Computed values

crystal & system & theory & remark & result \\
\hline
bare monoclinic HfO2(-111) & O atom (in C12H10Co2O6; bonded to C; one of 3 alike) of reacted dicobalt hexacarbonyl tert-butylacetylene (rearranged), coverage 0.76 per nm² & HSE06 ΔSCF on r2SCAN+rVV10 geometries & not checked against measurements; other products may be lower; less sure, as electrons probably drifted into a level that the hole pulls down & core-level O 1s binding-energy shift (relative to O bonded to C in gaseous CCTBA) 0.11 eV \\
dissociation of adsorbed CH into C and H adatoms on the Al-terminated NiAl(100) surface & - & optB88-vdW//rev-vdW-DF2 & not checked against measurements & surface reaction energy ΔE, each adsorbate in its own cell -0.16 eV \\